Calculated properties

CuMg2WO6 [P21/c] was studied in DFT-HSE06, where its theoretical band gap equals 3.4 eV.
Within DFT-r2SCAN, AgGa<sub>5</sub>Bi [#123] is found to have a theoretical band gap of 0.0 eV.